According to r2SCAN+SOC, NiZrSi<sub>2</sub> [P4/nmm, No. 129] (lattice fixed to that of TiNiSi<sub>2</sub>) has a density of states within about 0.2 eV of the Fermi level of 0.543 states/eV per atom. According to HSE06 hybrid DFT, Zn<sub>2</sub>CsBO<sub>3</sub>Cl<sub>2</sub> [R32, No. 155] ((0001) plane strained biaxially by -1%) (remark: without LO-TO splitting) has a top optical phonon of 1288 cm-1. According to HSE06 hybrid DFT, InCu<sub>2</sub>W [P4/mmm, No. 123] has an elastic Debye temperature of 317.8 K. At the LDA (VWN)+SOC level, hcp Ru [P63/mmc] (+2% uniaxial strain along [1-100], other dimensions held) shows a density of states within about 0.2 eV of the Fermi level of 0.828 states/eV per atom and a mean Fermi velocity of 6.317 10⁵ m/s.